| Compound | Space group | System | Functional | Remark | Result |
|---|---|---|---|---|---|
| free-standing (001) slab of antipolar orthorhombic (Pbca) Hf₀.₅Zr₀.₅O₂ with 6 cation layers | - | indexed on a 10.0 × 5.2 × 5.1 Å cell, Hf and Zr in alternate planes, with 2 × (O replaced by 2 F) on each face per 53 Å² cell | r²SCAN+rVV10 | not checked against measurements | mean bond length of F bound to 1 cation (at the surface) 1.92 Å; mean Bader charge of F bound to 1 cation (at the surface) -0.70 e; mean bond length of F bound to 2 cations (at the surface) 2.15 Å; mean Bader charge of F bound to 2 cations (at the surface) -0.75 e; mean bond length of O bound to 2 cations (at the surface) 1.98 Å; mean Bader charge of O bound to 2 cations (at the surface) -1.26 e |
| hydroxylated hexagonal La2O3(0001), with 10.0 OH per nm² | - | surface O atom (bonded to H and 2 La; accepting an H bond from O, donating an H bond to O; 0.4 Å below the adsorbate-free surface's top heavy atom) beside the adsorbed product of the step OH* + H2O2 → OOH* + H2O, coverage 0.83 per nm² | HSE06 ΔSCF on r²SCAN+rVV10 geometries | its lab check passed, but had no case like this; one of several forms of this termination; the surface is metastable, as it has a lower form; the product may have lower forms; a little less sure, as it converged slowly | core-level O 1s binding energy (from the vacuum level of the adsorbate-free surface, calibrated to one measured line) 534.37 eV |
| hexagonal germanium(IV) oxide | - | diffusion of interstitial Zn, path: the lowest for long-range travel along one line, charge +2 | PBEsol | a rival form or path lies close; not checked against measurements | migration volume (positive if pressure raises the barrier) -1.5 Å³; slope of the migration barrier with tensile biaxial strain in the (001) plane -3 meV/%; slope of the migration barrier with tensile strain under uniaxial stress along [100] (minimum over orientations) -15 meV/%; slope of the migration barrier with tensile strain under uniaxial stress along [100] (maximum over orientations) 26 meV/% |
| reaction HI* → H* + I* on Si-terminated Mo₃Si(110) precovered with 6.7 I per nm² | - | 1.35 nm² cell | harmonic transition-state theory on RPBE//rev-vdW-DF2 | any barrier to entering the layer is left out | log10 of the reaction probability per collision from the gas (300 °C, if the layer doesn't block it) -10.4 |
| α-cristobalite SiO2(101) with 4.9 single silanols per nm² | - | band of the bend of OH bonded to Si and Sn (one mode per cell) at the reacting site before the step Sn-O-H* + HfCl4 → Sn-O-HfCl3* + HCl (earlier: SnCl4 binds at O-H and loses Cl as HCl, then H2O replaces the grafted group's Cl with OH, releasing HCl (three times)), 1.6 nm² cell | rev-vdW-DF2 | such values missed their lab check in r2SCAN+rVV10 | harmonic wavenumber 991 cm-1 |
| pentatitanium trisilicide | P6₃/mcm, No. 193 | vacancy-mediated migration of La, on Ti's site, paired with a vacancy of Ti, rich limits set by the pure elements or spontaneous vacancies, ignoring other compounds | PBEsol on r²SCAN geometries | the same calculation in r2SCAN missed its lab check; an upper bound; diffusion in real samples may be far faster | activation energy of diffusion with equilibrium vacancies (Ti-rich) 5.44 eV; activation energy of diffusion with equilibrium vacancies (Si-rich) 4.10 eV |
| WSi2 | I4/mmm | W vacancy | PBEsol + dilute-defect thermodynamics | the same calculation in r2SCAN missed its lab check on diffusion in compounds; may not be converged with the cell's size | effective (Arrhenius) formation energy at 300 °C (stoichiometric crystal) 2.00 eV; effective (Arrhenius) formation energy at 300 °C (0.2 at.% excess Si) 0.00 eV; effective (Arrhenius) formation energy at 300 °C (0.2 at.% excess W) 5.26 eV |
| antipolar orthorhombic (Pbca) Hf0.25Zr0.75O2 with Sr on 6.25% of the cation sites and compensating vacancies on 3.12% of the O sites | - | stress-free, one quasi-random Zr23Hf7Sr2O62 cell | r²SCAN+rVV10 | not checked against measurements | energy relative to the polar Pca21 phase -21.2 meV per formula unit |
| aqueous oxidation of the Si-Si bond of Si(OH)3-Si(OH)3 (a cluster model of silicon) by peracetic acid | - | 3 further explicit waters, etchant at 1 mol/L, multistep oxidation | B3LYP-D4/C-PCM | this method missed its lab check | Gibbs energy rise at 25 °C (between the two points that set ωB97M-V's barrier) 68.0 kJ/mol |
| amorphous indium gallium oxide with an atomic In:Ga ratio of 1:5 | - | In atom (bonded to 5 O and 1 H; to 5 O without the defect; 2.26 Å from the defect) at an O vacancy holding one H (charge +1; as H on metal; the missing O was bonded to 1 In and 2 Ga; nearest metals Ga at 1.8 Å, In at 2.3 Å, Ga at 3.0 Å, Ga at 3.6 Å and Ga at 3.7 Å) | r2SCAN | not checked against measurements; a learned potential made the glass; includes a lasting rearrangement of the glass; without the cell's charged background, about 0.2 eV higher per unit of positive charge; with the core hole its sign may differ | initial-state In 1s binding-energy shift (relative to its element's mean in the defect-free film) -0.11 eV; initial-state In 1s binding-energy shift (relative to the same atom without the defect) 0.01 eV |
| hafnium(IV) silicate | I4₁/amd, No. 141 | defect pair of an O monovacancy and a B dopant on a Si site, charge 0, spin 1/2, about Cs symmetry | DD-PBE0 on HSE06 geometries | - | net spin on all the B atoms 0.07 electrons; net spin on all the Hf atoms 0.60 electrons; net spin on all the O atoms 0.31 electrons; net spin on all the Si atoms 0.01 electrons |
| Ni_4 on F-terminated TiN(111), F filling every site of the next N layer | - | unreacted with the surface | r²SCAN+rVV10 | this method missed its lab check; rests on an intact structure that is metastable against reacting with the surface; an idealized termination; the flat form isn't level | energy of the heaped or upright form less the flat-lying form -0.75 eV |
| amorphous Al₂O₃ with 7.2 OH groups/nm² | - | Si atom (bonded to 4 O) of intact adsorbed Si(OEt)4, coverage 0.45 per nm² | r²SCAN on r²SCAN+rVV10 geometries | one small patch, and a learned potential made the glass; the surface is metastable, as it has a lower form | Bader charge of Si (ground state) 3.20 e; Bader charge of Si (with the core hole, counting its charge) 3.41 e; adsorbate's gain of Bader electrons with the core hole (which overstates the charge transfer) 0.09 |
| (0001) face of β-Si₃N₄ with 6.0 × 10¹⁴ OH/cm² and 6.0 × 10¹⁴ NH/cm² | - | one impact of a neutral 50 eV Ar atom, incident along the normal, on a line that passes 1.51 Å from H 1.1 Å above the top and 0.44 Å from H 0.5 Å above the top, slab at 0 K, depths below the host's highest atom, negative above it | r²SCAN molecular dynamics | one trajectory, not a mean | gain in potential energy (at 323.1 fs) 12.98 eV |
| amorphous oxide with a metal composition of In:Ga:Zn = 3:2:1 | - | O atom (of a hydroxyl; neighbours In at 2.17 Å (which has 6 O), In at 2.19 Å (6 O), In at 2.34 Å (5 O); H at 0.992 Å; 0.99 Å from the defect) at interstitial H (charge -1; as a hydroxyl; nearest metals In at 2.5 Å, In at 2.6 Å, Ga at 2.6 Å, In at 2.6 Å and In at 2.8 Å) | r2SCAN | not checked against measurements; a learned potential made the glass; it may ionize in a larger cell; metals trap two of the electrons, and in HSE06 such forms are almost never as stable as charge +1; without the cell's charged background, about 0.2 eV higher per unit of positive charge; with the core hole its sign may differ | initial-state O 1s binding-energy shift (relative to its element's mean in the defect-free film) 0.63 eV; initial-state O 1s binding-energy shift (relative to the same atom without the defect) 0.67 eV |
| amorphous In-Ga-Zn oxide (In:Ga:Zn = 5:1:3) | - | Ga atom (neighbours O at 1.80, 1.85, 1.87 and 1.89 Å; nearest metal Ga at 3.25 Å; 2.45 Å from the defect) at interstitial H (charge +1; as a hydroxyl; nearest metals In at 2.5 Å, Ga at 2.5 Å, Zn at 2.9 Å, In at 2.9 Å and In at 3.1 Å) | r²SCAN ΔSCF | not checked against measurements; a learned potential made the glass; includes a lasting rearrangement of the glass; without the cell's charged background, about 0.2 eV higher per unit of positive charge | core-level Ga 2p binding-energy shift (relative to its element's mean in the defect-free film) 0.30 eV |
| Si-substituted AlAs (F-43m, 3.12% Si occupancy on the Al site, 6.8×10²⁰ cm⁻³) | - | periodic array of neutral dopants, at the undoped r2SCAN lattice, no spin-orbit coupling | r2SCAN | the same calculation in HSE06 missed its lab check | calculated change in the band gap (undoped host with as many electrons in jellium) -0.010 eV; optical effective mass (undoped host with as many electrons in jellium) 0.408 m_e; unscreened plasma energy (undoped host with as many electrons in jellium) 1.52 eV |
| bare Ge(100), with buckled dimers (p(2×2)) | - | Hf atom (bonded to 3 N and 5 C, and to Ge of the surface) of intact adsorbed HfCp(NMe2)3, coverage 0.78 per nm² | HSE06 ΔSCF on r²SCAN+rVV10 geometries | not checked against measurements; partly dissociated, with a bond stretched by over 18%; less sure, as electrons probably drifted into a level that the hole pulls down; less sure for a transition metal in a compound | core-level Hf 4f7/2 binding-energy shift (relative to Hf bonded to 3 N and 5 C in gaseous HfCp(NMe2)3) 0.84 eV |
| the second transition state in the aqueous cleavage of the Si-Ge bond of Si(OH)3-Ge(GeH3)3 (a cluster model of SiGe) by HF2⁻ | - | 3 further explicit waters, etchant at 1 mol/L, associative path; at this point: Si-Ge breaks | B3LYP-D4/C-PCM | - | Si-Ge distance (bond to the leaving group) 2.814 Å; magnitude of the imaginary frequency 87 cm-1 |
| AlEt3 adsorbed on bare bixbyite Y2O3(111) | - | coverage 0.52 per nm², intact | r²SCAN+rVV10 | - | deformation energy of the surface 0.38 eV; deformation energy of the adsorbate 0.79 eV; interaction energy of the deformed adsorbate and surface -4.48 eV; nonlocal dispersion term of the adsorption energy -0.61 eV |
| strontium difluoride | Fm-3m, No. 225 | fluorite-type structure, in tension along [110], other stresses relaxed | r2SCAN | - | stiffness of the softest long-wavelength acoustic wave (at 12.5% tensile strain) 13.5 GPa |
| wet-etch step in which OH⁻ cleaves the Si-O bond of SiH(GeH₃)₂-OH, a cluster representing SiGe, in aqueous solution | - | 3 further explicit waters, etchant at 1 mol/L, associative path | PBE0-D3(BJ)/SMD//B3LYP-D4 | this method missed its lab check | Gibbs energy of the reactant complex relative to the separated reactants (25 °C) -18.9 kJ/mol; Gibbs energy of the first transition state relative to the separated reactants (Si-O forms, 25 °C) 39.8 kJ/mol; Gibbs energy of the intermediate relative to the separated reactants (adduct, 25 °C) 3.8 kJ/mol; Gibbs energy of the second transition state relative to the separated reactants (Si-O breaks and H transfer, 25 °C) 42.8 kJ/mol; Gibbs energy of the product complex relative to the separated reactants (25 °C) -17.9 kJ/mol |
| amorphous indium gallium oxide with an atomic In:Ga ratio of 1:1 | - | O atom (bonded to 4 In at 2.12 to 2.37 Å), defect-free, quenched sample 8 | r²SCAN with semicore states | such values missed their lab check; a learned potential made the glass | quadrupole coupling C_Q of ¹⁷O 2.55 MHz |
| wurtzite CdSe | P63mc | Nb on Cd's site | r²SCAN+rVV10 with HSE06 band edges | spin-orbit coupling matters here, and is left out; less sure for a partly filled d or f shell | transition level above valence band (+2/+1) 0.67 eV; transition level below conduction band (+2/+1) 0.92 eV |
| m-zirconium(IV) oxide | - | defect pair of an interstitial H atom and a Cl dopant on an O site, charge -1, spin 1/2, on the O site with 3 Zr at a mean 2.09 Å, about C1 symmetry, nucleus: O with 4 Zr at 2.14 to 2.23 Å, 2.17 Å from the atom with the most spin | r²SCAN on HSE06 geometries | - | quadrupole coupling eQVzz/h of ¹⁷O -0.86 MHz; net spin on the atom (in its Voronoi cell) 0.032 electrons |
| polar orthorhombic (Pca21) HfO2 with Gd on 12.5% of the cation sites and compensating vacancies on 3.12% of the O sites | - | clamped to the polar phase's (001) plane at 0% biaxial strain, in its own lowest orientation, one quasi-random Hf28Gd4O62 cell | PBEsol | not checked against measurements | shortest edge of the pseudocubic cell 5.063 Å; middle edge of the pseudocubic cell 5.115 Å; longest edge of the pseudocubic cell 5.250 Å |
| V_O with added F near the a-Al₂O₃/a-SiO₂ interface | - | 2.1 Å into the amorphous Al2O3 from interface 1 | r2SCAN | one site in one model; a metastable level in HSE06; the glass itself may hold the carrier; the same calculation in HSE06 missed its lab check | transition level above valence band of amorphous Al2O3 (+1/0) 4.14 eV |
| F diffusing outward at the Si-terminated (111) surface of TiSi₂ in the C54 structure | - | axes a < b < c, 1.5 F atoms/nm², from its most stable site 2.15 to 4.3 Å deep to that up to 2.15 Å deep | RPBE on rescaled rev-vdW-DF2 geometries | not checked against measurements; the clean surface is partly reconstructed; a host atom moved far off its site; a lower route may have been missed; not the effective barrier, as the route passes a lower minimum that would trap the atom | energy of the saddle point relative to the starting site (without zero-point energy) 0.69 eV |
| periodic bulk crystal of SnF₄ | I4/mmm | etch reaction SnF4(s) + NMe3(g) → SnF4(NMe3)(g) | r²SCAN+rVV10 | - | overall reaction energy per atom removed 0.48 eV |
| a single Re adatom on diamond(111), with one H on each top C atom | - | - | HSE06+D3(BJ)//r²SCAN+rVV10 | the same calculation in r2SCAN+rVV10 missed its lab check on metal adatoms; the adatom is metastable, as it's lower once it enters or rearranges the surface; it has partly or wholly broken a bond of the surface | adsorption energy from the free atom (negative if bound) -0.443 eV |
| the aqueous cleavage of the Si-Si bond of SiHF-Si on an edge of a ten-atom cage cut from silicon and capped with H, as on a (100) face (a cluster model of silicon) by OH⁻ with N(CH3)4⁺ | - | 3 further explicit waters, etchant at 1 mol/L, its parts already together, associative path | r²SCAN-D4/SMD//B3LYP-D4 | this method missed its lab check; the change with temperature is unreliable; rough, as its top isn't a saddle | log10 of the Eyring rate per bond in s⁻¹ (80 °C, 1 mol/L of preassociated etchant) 7.2 |
| wurtzite AlN alloyed with Be and Ti at 25% and 25% of the cation sites, respectively | - | stress-free, one quasi-random Al24Be12Ti12N48 cell, uniform polarization reversal through the layered hexagonal structure | LDA | not checked against measurements | switching barrier 69.9 meV per formula unit; energy of the reversed state relative to the start, with the dopants left in place 8.9 meV per formula unit; spontaneous polarization (half the charge switched along c) 115.5 μC/cm² |